Relaxed structures from a DFT study of interstitial H in amorphous In-Hf-Zn oxide (In:Hf:Zn = 3:1:2)

They can include metastable forms and reference structures, such as a clean host or a free molecule. Learned potentials proposed many of the starting structures, and made any amorphous part.

A periodic cell (HHf10In30O85Zn20, charge -1), relaxed in HSE06:
146
Lattice="12.2085 0 0 0 12.2085 0 0 0 12.2085" pbc="T T T"
Zn 5.204 8.045 0.041
O 10.29 1.177 0.129
O 5.748 6.149 0.073
O 5.389 11.517 0.181
O 12.065 11.209 0.35
O 7.119 1.868 0.47
Zn 8.993 5.623 0.519
O 6.858 9.017 0.572
O 0.498 8.299 0.725
Zn 7.311 12.16 0.936
Zn 3.87 3.014 0.993
O 2.85 11.067 0.976
O 3.619 1.179 1.1
O 1.278 5.611 1.132
Zn 0.764 3.616 1.204
O 9.58 9.058 1.46
O 5.394 3.859 1.636
In 2.399 9.171 1.576
O 0.493 1.256 1.703
O 7.952 4.588 1.8
H 5.175 7.637 1.988
In 11.288 10.066 1.963
Hf 6.038 5.784 2.094
Hf 4.668 11.754 2.103
Hf 10.64 1.212 2.159
O 10.278 6.132 2.163
Zn 1.69 12.09 2.239
O 11.335 3.332 2.285
In 0.035 6.885 2.395
O 4.422 9.72 2.537
O 6.656 11.202 2.487
Hf 6.929 2.876 2.584
O 2.3 3.342 2.601
O 7.383 7.207 2.601
Hf 6.508 9.175 2.648
O 8.853 2.01 2.655
Zn 2.442 5.333 2.828
Zn 9.765 4.378 2.887
O 0.933 10.409 2.909
O 10.188 11.603 2.921
O 5.538 1.345 3.064
In 9.301 7.677 3.222
O 2.048 7.895 3.224
O 4.202 5.848 3.28
O 3.228 0.055 3.506
Zn 3.494 2.025 3.507
O 11.302 8.42 3.55
O 6.394 4.633 3.828
O 0.696 5.399 3.786
In 0.473 3.074 3.96
In 3.971 7.824 4.023
O 8.225 9.345 3.958
O 11.169 1.525 4.238
O 5.739 8.698 4.528
O 7.272 2.556 4.714
In 0.774 9.351 4.69
O 9.514 4.037 4.79
In 9.444 10.736 4.824
In 9.206 1.883 4.921
Zn 4.589 4.512 4.878
O 1.619 1.481 5.077
In 5.932 1.139 5.243
O 4.198 2.533 5.281
O 8.485 6.747 5.426
Zn 12.151 0.479 5.519
In 7.599 4.824 5.527
O 11.45 10.799 5.546
In 2.95 12.095 5.554
O 8.341 0.091 5.715
Zn 7.256 8.309 5.651
O 2.553 10.084 5.671
In 0.845 5.75 5.829
O 0.346 3.627 5.938
O 2.824 4.884 5.935
O 3.833 7.41 6.036
O 0.624 7.861 6.087
O 4.966 11.696 6.061
Zn 10.593 3.896 6.431
O 5.527 5.152 6.508
O 9.109 9.146 6.546
In 2.383 2.905 6.728
O 11.186 5.65 6.913
In 4.227 9.37 6.852
O 10.017 2.012 6.964
In 9.772 7.154 7.102
O 0.284 0.408 7.447
O 6.296 1.663 7.384
O 7.932 3.942 7.413
O 6.256 8.858 7.392
O 2.946 0.919 7.537
Hf 3.701 6.073 7.527
Zn 11.273 10.876 7.542
In 8.306 0.93 7.871
In 5.871 3.656 7.932
O 1.579 6.094 7.957
In 4.974 0.179 8.133
Hf 0.904 8.125 8.07
In 8.085 9.932 8.117
O 3.776 3.892 8.346
O 3.09 8.118 8.293
O 0.743 10.151 8.274
O 9.627 11.411 8.385
In 11.484 1.941 8.509
O 1.073 3.173 8.514
O 11.186 7.929 8.533
O 3.575 10.793 8.474
Zn 0.057 5.021 8.624
O 6.889 11.527 8.671
O 8.889 6.366 8.838
Hf 1.737 11.91 8.783
O 10.731 3.797 9.099
O 5.139 6.312 9.053
Zn 6.226 7.897 9.183
In 8.648 4.366 9.332
O 8.886 1.537 9.818
O 11.798 0.384 9.937
O 7.702 9.032 9.941
O 6.575 3.772 9.962
Zn 10.345 7.008 10.048
In 2.438 3.277 10.08
In 3.179 9.134 10.105
O 5.098 0.602 10.187
O 1.182 8.169 10.211
O 2.123 1.121 10.369
O 5.158 9.104 10.493
In 9.837 11.922 10.531
O 12.016 5.877 10.619
O 2 10.79 10.592
In 6.346 10.84 10.643
In 4.953 5.097 10.733
O 2.755 5.376 10.717
O 10.348 9.83 10.839
Zn 11.246 4.098 11.032
Zn 5.931 2.169 11.085
In 0.165 9.726 11.18
O 4.182 3.199 11.285
O 9.346 4.162 11.408
In 3.522 0.055 11.542
O 0.625 3.097 11.559
Hf 1.503 6.614 11.569
O 9.241 7.132 11.618
Zn 8.777 2.321 11.716
O 8.182 11.229 11.666
In 0.314 0.967 11.804
Hf 8.701 9.016 11.878
O 3.137 7.994 12.1

A periodic cell (HHf10In30O85Zn20, charge +1), relaxed in r2SCAN:
146
Lattice="12.2085 0 0 0 12.2085 0 0 0 12.2085" pbc="T T T"
Zn 5.161 8.212 0.016
O 10.331 1.127 0.12
O 5.691 6.311 0.117
O 5.329 11.388 0.147
O 0.072 11.163 0.337
O 7.154 1.862 0.486
Zn 9.066 5.627 0.555
O 6.855 9.003 0.587
O 0.444 8.361 0.719
H 1.009 11.152 0.665
Zn 7.368 12.179 0.91
Zn 3.809 3.077 1.008
O 3.791 1.193 1.137
O 1.313 5.668 1.142
O 2.711 11.152 1.077
Zn 0.779 3.742 1.214
O 5.476 3.812 1.512
O 9.452 9.037 1.526
In 2.381 9.176 1.559
O 0.517 1.202 1.707
O 7.98 4.602 1.873
Hf 6.077 5.705 2.031
In 11.251 9.938 1.958
Hf 4.697 11.746 2.066
Hf 10.659 1.182 2.175
O 10.278 6.117 2.183
O 11.379 3.33 2.266
O 4.557 9.447 2.268
In 0.057 6.877 2.427
O 2.436 3.374 2.544
O 6.707 11.278 2.469
O 8.864 2.005 2.636
Hf 6.938 2.831 2.566
O 7.224 7.248 2.644
Hf 6.664 9.281 2.66
Zn 1.668 12.19 2.665
Zn 2.562 5.374 2.824
O 4.257 6.215 2.842
Zn 9.808 4.34 2.898
O 0.863 10.438 2.917
O 10.209 11.562 2.881
O 5.567 1.329 3.095
In 9.251 7.581 3.316
O 2.008 7.963 3.27
Zn 3.576 1.949 3.46
O 11.268 8.382 3.573
O 3.433 12.053 3.586
O 6.22 4.599 3.838
O 0.792 5.346 3.76
In 0.539 3.021 3.917
In 4.001 7.956 3.982
O 8.261 9.34 4.016
O 11.13 1.529 4.235
O 5.736 8.94 4.528
O 1.539 1.198 4.612
O 7.256 2.584 4.722
In 0.779 9.35 4.687
O 9.53 4.055 4.8
In 9.482 10.741 4.847
In 9.194 1.898 4.925
Zn 4.639 4.333 4.976
In 6.032 1.014 5.253
O 4.115 2.387 5.314
O 8.477 6.757 5.365
Zn 12.139 0.449 5.478
In 7.584 4.798 5.518
Zn 7.236 8.332 5.644
O 11.462 10.79 5.57
In 2.963 12.133 5.61
O 8.268 0.096 5.689
O 2.519 10.105 5.731
In 0.906 5.719 5.803
O 0.495 3.519 5.931
O 2.94 4.917 5.858
O 3.962 7.436 5.976
O 0.61 7.835 6.064
O 4.98 11.633 6.148
Zn 10.643 3.862 6.421
O 5.59 5.138 6.524
O 9.197 9.147 6.558
In 2.47 2.993 6.823
In 4.323 9.447 6.777
O 10.052 2.005 6.948
O 11.241 5.605 6.872
In 9.825 7.145 7.074
O 0.319 0.422 7.407
O 6.286 1.687 7.373
O 7.977 3.891 7.427
O 6.325 8.851 7.38
O 2.921 0.975 7.53
Hf 3.779 6.143 7.492
Zn 11.277 10.897 7.548
In 8.302 0.996 7.883
O 1.647 6.097 7.9
In 5.917 3.679 7.999
Hf 0.961 8.143 8.013
In 8.115 9.955 8.094
In 4.97 0.234 8.179
O 3.138 8.167 8.205
O 3.806 3.928 8.347
O 0.679 10.165 8.406
O 9.641 11.462 8.384
In 11.524 1.966 8.492
O 1.096 3.225 8.546
O 11.255 7.879 8.548
O 3.549 10.856 8.502
Zn 0.092 5.072 8.635
O 6.909 11.561 8.658
O 8.906 6.368 8.813
Hf 1.728 11.945 8.809
O 5.185 6.335 9.039
O 10.77 3.824 9.113
Zn 6.316 7.879 9.175
In 8.684 4.357 9.352
O 8.898 1.617 9.831
O 11.84 0.398 9.943
O 7.763 9.033 9.934
O 6.599 3.824 10.034
Zn 10.355 6.989 10.038
In 3.222 9.171 10.039
In 2.467 3.332 10.106
O 5.124 0.661 10.233
O 1.267 8.14 10.15
O 2.143 1.157 10.388
O 5.205 9.11 10.418
In 9.823 11.978 10.513
O 12.048 5.902 10.616
O 2.02 10.803 10.629
In 6.356 10.872 10.605
O 2.79 5.433 10.703
In 4.976 5.174 10.774
Zn 11.273 4.14 11.043
In 0.17 9.694 10.979
O 10.37 9.925 10.959
Zn 5.927 2.227 11.152
O 4.186 3.254 11.32
O 9.387 4.169 11.46
In 3.515 0.059 11.572
O 0.674 3.182 11.58
Hf 1.537 6.644 11.562
O 9.279 7.131 11.623
Zn 8.811 2.337 11.745
O 8.179 11.236 11.656
In 0.334 1.091 11.794
Hf 8.688 9.006 11.877
O 3.139 8.053 12.081

A periodic cell (HHf10In30O85Zn20, charge +1), relaxed in HSE06:
146
Lattice="12.2085 0 0 0 12.2085 0 0 0 12.2085" pbc="T T T"
Zn 5.169 8.203 0.011
O 10.33 1.125 0.131
O 5.663 6.291 0.133
O 5.333 11.41 0.141
O 0.082 11.151 0.342
O 7.15 1.866 0.48
Zn 9.068 5.628 0.543
O 6.867 8.999 0.581
O 0.461 8.349 0.721
H 1.015 11.143 0.666
Zn 7.346 12.177 0.889
Zn 3.829 3.054 1.002
O 3.767 1.175 1.14
O 1.302 5.672 1.141
O 2.718 11.127 1.075
Zn 0.789 3.733 1.221
O 9.48 9.045 1.507
O 5.464 3.808 1.558
In 2.389 9.16 1.558
O 0.512 1.186 1.693
O 7.973 4.596 1.861
Hf 6.086 5.696 2.047
In 11.253 9.949 1.978
Hf 4.691 11.726 2.064
Hf 10.669 1.189 2.189
O 10.276 6.11 2.19
O 11.403 3.324 2.295
O 4.569 9.445 2.263
In 0.051 6.87 2.424
O 2.427 3.371 2.548
O 6.697 11.272 2.458
O 8.879 2.022 2.64
Hf 6.945 2.823 2.572
O 7.246 7.244 2.624
Hf 6.678 9.276 2.652
Zn 1.671 12.178 2.655
Zn 2.557 5.378 2.815
Zn 9.807 4.328 2.901
O 4.269 6.194 2.887
O 0.859 10.431 2.925
O 10.22 11.569 2.893
O 5.567 1.323 3.096
In 9.259 7.586 3.302
O 2.04 7.979 3.271
Zn 3.584 1.945 3.452
O 11.28 8.37 3.559
O 3.434 12.065 3.584
O 0.797 5.366 3.767
In 0.554 3.009 3.93
O 6.256 4.603 3.857
In 4.019 7.948 3.993
O 8.29 9.345 3.994
O 11.123 1.535 4.25
O 5.764 8.904 4.498
O 1.528 1.177 4.609
O 7.259 2.562 4.717
In 0.793 9.346 4.684
O 9.518 4.046 4.805
In 9.192 1.897 4.937
In 9.477 10.747 4.851
Zn 4.651 4.352 4.984
In 6.003 1.048 5.259
O 4.109 2.41 5.308
O 8.49 6.753 5.366
Zn 12.13 0.431 5.477
In 7.595 4.81 5.526
O 11.447 10.773 5.576
In 2.963 12.141 5.604
O 8.298 0.096 5.701
Zn 7.247 8.343 5.651
O 2.52 10.125 5.732
In 0.915 5.73 5.8
O 0.52 3.527 5.926
O 2.941 4.93 5.874
O 3.957 7.462 5.99
O 0.635 7.843 6.06
O 4.975 11.665 6.142
Zn 10.656 3.867 6.404
O 5.588 5.149 6.538
O 9.14 9.129 6.564
In 2.482 3.007 6.835
In 4.288 9.454 6.808
O 11.252 5.613 6.858
O 10.044 2.013 6.961
In 9.823 7.14 7.072
O 0.313 0.42 7.413
O 6.291 1.69 7.383
O 7.961 3.914 7.424
O 6.291 8.876 7.381
O 2.916 0.98 7.519
Hf 3.778 6.148 7.492
Zn 11.278 10.899 7.557
In 8.303 0.978 7.883
O 1.647 6.107 7.898
In 5.918 3.683 7.997
Hf 0.954 8.143 8.016
In 8.098 9.956 8.102
In 4.969 0.237 8.172
O 3.128 8.175 8.224
O 3.811 3.923 8.351
O 0.691 10.168 8.4
O 9.629 11.449 8.387
In 11.533 1.966 8.482
O 11.245 7.892 8.523
O 3.549 10.864 8.494
O 1.105 3.221 8.552
Zn 0.094 5.066 8.622
O 6.898 11.559 8.658
O 8.935 6.345 8.801
Hf 1.732 11.944 8.807
O 10.768 3.809 9.1
O 5.162 6.343 9.056
Zn 6.272 7.91 9.167
In 8.688 4.353 9.338
O 8.873 1.592 9.831
O 11.822 0.418 9.945
O 7.749 9.037 9.93
O 6.595 3.835 10.019
Zn 10.359 6.986 10.028
In 3.208 9.173 10.049
In 2.465 3.326 10.114
O 5.105 0.653 10.222
O 1.25 8.148 10.157
O 2.136 1.151 10.399
O 5.185 9.133 10.428
In 9.818 11.978 10.506
O 12.051 5.9 10.601
O 2.022 10.803 10.624
In 6.349 10.877 10.601
O 2.78 5.417 10.718
In 4.966 5.174 10.773
O 10.379 9.936 10.949
Zn 11.277 4.137 11.021
In 0.172 9.692 11.002
Zn 5.929 2.224 11.125
O 4.19 3.257 11.313
O 9.387 4.169 11.439
In 3.51 0.059 11.575
O 0.667 3.173 11.589
Hf 1.531 6.645 11.561
O 9.281 7.142 11.615
O 8.172 11.234 11.638
Zn 8.815 2.335 11.743
In 0.317 1.09 11.792
Hf 8.694 9.015 11.867
O 3.133 8.052 12.072

A periodic cell (HHf10In30O85Zn20, charge +1), relaxed in r2SCAN:
146
Lattice="12.2085 0 0 0 12.2085 0 0 0 12.2085" pbc="T T T"
Zn 5.032 8.148 0.041
O 5.574 11.808 0.016
O 11.487 11.145 0.1
O 10.375 1.294 0.206
O 5.589 6.286 0.176
O 7.302 1.922 0.502
O 6.736 9.01 0.548
Zn 9.047 5.492 0.6
O 0.392 8.353 0.676
O 3.104 11.08 0.691
Zn 7.482 0.007 0.867
O 3.616 1.286 1.041
Zn 3.744 3.271 1.077
O 1.272 5.658 1.088
H 2.677 1.102 1.208
Zn 0.558 3.834 1.152
O 5.53 3.753 1.505
O 9.406 8.883 1.49
In 2.292 9.337 1.451
O 0.585 1.112 1.716
In 11.135 9.981 1.865
Hf 4.716 11.645 1.932
O 8.005 4.581 1.984
Hf 6.046 5.66 2.074
Hf 10.674 1.167 2.203
O 10.324 6.065 2.19
O 4.553 9.497 2.273
O 11.411 3.283 2.379
In 0.085 6.904 2.43
O 6.725 11.207 2.368
Hf 6.998 2.787 2.58
O 7.199 7.225 2.612
Hf 6.64 9.24 2.644
O 8.906 1.974 2.716
O 2.509 3.323 2.659
O 0.849 10.442 2.734
Zn 2.553 5.34 2.792
O 4.221 6.229 2.804
O 10.155 11.54 2.901
Zn 1.496 0 2.977
O 5.624 1.259 2.983
Zn 9.85 4.34 3.014
O 1.962 8.016 3.118
In 9.247 7.541 3.267
Zn 3.752 1.935 3.439
O 3.416 12.11 3.413
O 11.249 8.43 3.525
O 0.829 5.346 3.742
O 6.164 4.56 3.878
In 3.888 7.971 3.933
In 0.596 2.955 3.974
O 8.241 9.313 3.984
O 11.157 1.461 4.293
O 5.683 8.89 4.552
In 0.781 9.384 4.591
O 1.493 1.062 4.708
O 7.27 2.551 4.728
In 9.494 10.72 4.819
O 9.539 4.049 4.901
In 9.223 1.887 4.981
Zn 4.652 4.077 5.033
In 6.142 0.907 5.277
O 4.233 2.109 5.326
O 8.516 6.737 5.304
O 2.724 10.032 5.376
In 7.569 4.771 5.558
Zn 7.311 8.318 5.592
O 11.483 10.742 5.585
In 3.076 12.115 5.556
O 8.258 0.035 5.688
Zn 12.051 0.449 5.711
In 0.983 5.682 5.785
O 2.936 4.652 5.866
O 3.931 7.276 5.916
O 0.81 7.816 5.926
O 0.455 3.509 5.958
O 5.025 11.524 6.252
O 9.189 9.201 6.503
In 4.492 9.339 6.511
Zn 10.627 3.89 6.568
O 5.566 4.954 6.56
O 11.337 5.665 6.861
In 9.949 7.212 6.919
O 9.94 1.986 6.995
In 2.304 2.856 6.983
O 6.394 8.779 7.334
O 6.437 1.611 7.367
Hf 3.849 5.942 7.392
O 0.331 0.795 7.504
O 2.928 0.861 7.518
O 7.958 4.084 7.532
Zn 11.148 10.25 7.544
O 1.779 6.171 7.839
Hf 1.201 8.26 7.856
In 8.368 0.802 7.961
O 0.954 10.315 7.957
In 5.956 3.534 8.118
O 3.254 8.589 8.114
In 5.017 0.271 8.244
O 11.347 8.289 8.18
In 8.114 9.839 8.159
O 3.811 3.837 8.387
O 9.704 11.239 8.477
Zn 0.145 5.168 8.626
In 11.28 2 8.679
O 1.02 3.33 8.666
O 9.051 6.655 8.716
O 6.902 11.479 8.797
Hf 1.534 12.029 8.865
O 10.673 3.981 8.999
O 5.066 6.36 8.997
Zn 6.084 7.947 9.147
O 3.617 11.312 9.303
In 8.648 4.735 9.406
O 9.196 1.434 9.816
O 11.86 0.379 9.942
Zn 10.409 7.329 9.949
O 1.258 8.147 10.002
O 7.614 8.938 9.968
O 5.167 1.285 10.057
O 6.627 4.029 10.1
In 3.096 9.368 10.102
In 2.426 3.337 10.196
O 2.093 1.22 10.522
O 11.957 6.045 10.518
O 5.078 9.092 10.492
O 1.573 10.792 10.608
In 9.988 11.764 10.648
O 2.711 5.471 10.658
O 10.271 9.234 10.686
In 6.464 10.662 10.728
In 4.896 5.251 10.753
Zn 11.264 4.215 10.937
In 0.031 9.568 11.111
In 3.754 0.193 11.238
Zn 6.017 2.462 11.304
O 4.138 3.399 11.436
O 9.391 4.16 11.398
Hf 1.491 6.697 11.502
O 8.996 6.874 11.543
Zn 8.912 2.309 11.621
O 0.556 3.159 11.587
O 8.341 11.072 11.73
In 0.352 0.914 11.85
Hf 8.604 8.748 11.881
O 3.025 8.08 12.067

A periodic cell (HHf10In30O85Zn20, charge +1), relaxed in HSE06:
146
Lattice="12.2085 0 0 0 12.2085 0 0 0 12.2085" pbc="T T T"
Zn 5.043 8.148 0.027
O 5.55 11.758 0.022
O 11.474 11.14 0.096
O 10.383 1.307 0.228
O 5.581 6.273 0.172
O 7.295 1.914 0.491
Zn 9.056 5.493 0.586
O 6.752 8.993 0.552
O 0.412 8.343 0.666
O 3.078 11.078 0.729
Zn 7.459 12.205 0.85
O 3.616 1.271 1.04
Zn 3.766 3.247 1.058
O 1.264 5.669 1.092
H 2.681 1.089 1.199
Zn 0.624 3.805 1.19
In 2.295 9.318 1.449
O 5.52 3.751 1.539
O 9.415 8.902 1.484
O 0.579 1.092 1.712
In 11.129 10.001 1.875
Hf 4.715 11.635 1.94
O 7.997 4.577 1.957
Hf 6.065 5.653 2.069
Hf 10.685 1.181 2.224
O 10.32 6.062 2.206
O 4.569 9.485 2.267
O 11.445 3.278 2.409
In 0.082 6.899 2.428
O 6.722 11.203 2.365
Hf 7 2.779 2.582
O 2.486 3.324 2.626
O 7.208 7.223 2.623
Hf 6.651 9.238 2.639
O 8.921 2.007 2.722
O 0.843 10.421 2.735
Zn 2.546 5.343 2.785
O 4.236 6.2 2.817
O 10.162 11.552 2.917
O 5.626 1.252 2.98
Zn 9.853 4.324 3.01
Zn 1.51 12.184 2.955
O 1.995 8.023 3.12
In 9.256 7.553 3.256
Zn 3.749 1.928 3.424
O 3.421 12.111 3.427
O 11.261 8.42 3.504
O 0.835 5.369 3.752
O 6.203 4.567 3.885
In 3.92 7.94 3.917
In 0.597 2.939 4.004
O 8.257 9.316 3.979
O 11.139 1.468 4.319
O 5.683 8.894 4.544
In 0.79 9.378 4.586
O 1.477 1.048 4.688
O 7.263 2.531 4.723
In 9.482 10.729 4.826
O 9.528 4.043 4.902
In 9.209 1.889 4.994
Zn 4.671 4.096 5.04
In 6.124 0.924 5.291
O 4.23 2.136 5.306
O 8.528 6.746 5.312
O 2.693 10.077 5.42
In 7.584 4.797 5.548
Zn 7.312 8.329 5.592
O 11.465 10.725 5.58
In 3.062 12.142 5.562
O 8.257 0.038 5.694
Zn 12.049 0.427 5.708
In 0.985 5.696 5.784
O 2.944 4.677 5.876
O 3.93 7.298 5.908
O 0.821 7.826 5.921
O 0.484 3.517 5.965
O 5.007 11.558 6.253
O 9.158 9.192 6.514
In 4.469 9.354 6.492
Zn 10.631 3.893 6.558
O 5.575 4.99 6.555
O 11.341 5.669 6.853
In 9.941 7.206 6.933
O 9.913 1.989 7.006
In 2.329 2.898 7.008
O 6.363 8.806 7.327
O 6.424 1.626 7.388
Hf 3.849 5.965 7.388
O 0.301 0.767 7.514
O 2.91 0.892 7.513
O 7.956 4.108 7.513
Zn 11.137 10.246 7.545
O 1.779 6.181 7.832
Hf 1.191 8.267 7.855
In 8.354 0.798 7.965
O 0.937 10.313 7.989
In 5.967 3.569 8.091
O 3.251 8.585 8.108
In 4.998 0.285 8.249
O 11.341 8.284 8.157
In 8.093 9.848 8.152
O 3.832 3.85 8.383
O 9.685 11.235 8.476
Zn 0.154 5.157 8.617
In 11.262 1.975 8.669
O 1.044 3.324 8.679
O 9.078 6.62 8.726
O 6.889 11.485 8.779
Hf 1.527 12.035 8.876
O 10.688 3.949 8.991
O 5.059 6.366 9.006
Zn 6.053 7.977 9.133
O 3.593 11.314 9.281
In 8.665 4.707 9.386
O 9.193 1.413 9.816
O 11.852 0.384 9.956
Zn 10.412 7.323 9.965
O 1.254 8.149 10.003
O 7.607 8.953 9.96
O 5.163 1.202 10.096
O 6.629 4.019 10.071
In 3.09 9.364 10.082
In 2.421 3.332 10.218
O 2.088 1.212 10.544
O 11.971 6.034 10.508
O 5.069 9.122 10.49
O 1.585 10.786 10.617
In 9.987 11.748 10.633
In 4.899 5.245 10.744
O 2.714 5.456 10.68
O 10.291 9.241 10.68
In 6.458 10.684 10.704
Zn 11.279 4.21 10.931
In 0.043 9.573 11.128
In 3.724 0.145 11.25
Zn 6.014 2.444 11.269
O 4.152 3.394 11.415
O 9.396 4.16 11.375
Hf 1.493 6.7 11.501
Zn 8.922 2.306 11.629
O 0.564 3.16 11.611
O 9.018 6.9 11.558
O 8.332 11.078 11.704
In 0.327 0.928 11.855
Hf 8.61 8.769 11.872
O 3.029 8.086 12.054

A periodic cell (HHf10In30O85Zn20, charge +1), relaxed in r2SCAN:
146
Lattice="12.2085 0 0 0 12.2085 0 0 0 12.2085" pbc="T T T"
O 10.335 1.257 0.129
O 5.678 6.207 0.123
Zn 5.113 8.036 0.09
O 11.7 11.197 0.172
O 5.499 11.641 0.222
O 7.199 1.864 0.478
Zn 8.999 5.569 0.549
O 6.752 8.946 0.638
O 0.452 8.305 0.677
O 2.931 11.042 0.941
Zn 3.785 3.052 1.044
Zn 7.441 12.185 1.002
O 1.282 5.632 1.11
O 3.654 1.177 1.166
Zn 0.759 3.691 1.179
O 5.459 3.773 1.535
O 9.429 8.975 1.473
In 2.348 9.148 1.516
O 0.533 1.185 1.682
O 7.964 4.57 1.913
In 11.187 10.002 1.9
Hf 10.665 1.173 2.148
Hf 6.04 5.67 2.082
O 10.257 6.1 2.137
Hf 4.712 11.755 2.106
O 11.371 3.31 2.267
O 4.526 9.48 2.328
Zn 1.746 12.067 2.255
In 0.031 6.871 2.396
O 6.718 11.241 2.533
Hf 6.942 2.798 2.569
O 2.398 3.38 2.58
O 8.861 1.95 2.656
O 7.196 7.219 2.655
Hf 6.612 9.252 2.709
Zn 2.538 5.391 2.804
O 4.228 6.26 2.834
O 0.88 10.402 2.778
Zn 9.81 4.337 2.901
O 10.15 11.568 2.89
O 5.555 1.301 3.084
O 1.968 7.938 3.227
In 9.237 7.575 3.265
Zn 3.494 1.966 3.548
O 11.246 8.407 3.515
O 3.271 12.146 3.516
O 0.768 5.371 3.747
In 0.512 3.066 3.937
O 6.178 4.586 3.869
In 3.917 7.988 4.034
O 8.255 9.315 4.012
O 11.193 1.506 4.22
O 5.698 8.9 4.571
In 0.76 9.35 4.617
O 7.279 2.575 4.716
O 9.518 4.038 4.791
In 9.485 10.729 4.833
In 9.224 1.87 4.909
O 1.658 1.46 5.018
Zn 4.61 4.309 5.02
In 6.038 1.032 5.268
O 4.222 2.368 5.342
O 8.473 6.744 5.326
Zn 12.179 0.499 5.524
In 7.574 4.787 5.507
O 11.503 10.806 5.514
Zn 7.246 8.312 5.615
O 2.635 9.986 5.557
In 2.966 12.041 5.575
O 8.296 0.078 5.694
In 0.867 5.724 5.799
O 0.358 3.609 5.929
O 2.886 4.833 5.872
O 3.916 7.362 6.005
O 0.601 7.842 6.03
O 4.984 11.614 6.115
Zn 10.587 3.871 6.45
O 9.201 9.176 6.55
O 5.561 5.126 6.562
In 2.345 2.873 6.751
In 4.351 9.362 6.819
O 10.001 1.996 6.95
O 11.167 5.633 6.878
In 9.81 7.18 7.005
O 0.233 0.433 7.446
O 6.329 1.656 7.394
O 6.379 8.736 7.374
O 2.907 0.886 7.546
O 7.966 3.998 7.452
Hf 3.752 6.065 7.519
Zn 11.267 10.846 7.501
In 8.344 0.891 7.89
O 1.609 6.069 7.892
In 5.901 3.623 7.992
Hf 0.933 8.114 7.997
In 4.943 0.21 8.143
In 8.113 9.878 8.151
O 0.765 10.137 8.2
O 3.775 3.877 8.345
O 3.144 8.111 8.255
O 9.668 11.334 8.443
O 1.012 3.175 8.527
O 11.221 7.842 8.487
O 3.587 10.779 8.509
In 11.381 1.947 8.576
Zn 0.042 5.059 8.613
O 6.914 11.535 8.59
O 8.621 6.607 8.738
Hf 1.659 11.923 8.799
Zn 6.777 7.43 8.911
O 10.681 3.889 9.081
O 5.185 6.345 9.071
In 8.632 4.538 9.357
O 9.08 1.447 9.811
O 11.885 0.341 9.92
O 6.588 3.824 10.027
O 7.474 9.075 10
In 3.129 9.177 10.026
In 2.42 3.295 10.068
Zn 10.336 7.245 10.089
O 1.192 8.146 10.141
O 5.173 0.679 10.199
O 2.155 1.145 10.378
O 11.956 5.931 10.619
O 1.898 10.801 10.608
In 6.491 11.071 10.593
In 9.982 11.795 10.623
O 2.737 5.393 10.651
O 10.281 9.499 10.74
In 4.916 5.129 10.754
Zn 11.23 4.137 11.027
O 4.905 9.662 10.976
In 0.12 9.663 11.135
Zn 5.932 2.261 11.204
O 4.15 3.215 11.335
O 9.323 4.172 11.403
In 3.561 0.141 11.545
O 0.613 3.131 11.546
Hf 1.477 6.605 11.524
O 9.06 7.024 11.536
Zn 8.825 2.298 11.633
O 8.28 11.179 11.739
In 0.337 0.984 11.799
H 4.749 10.156 11.816
Hf 8.564 8.917 11.885
O 3.12 7.969 12.047
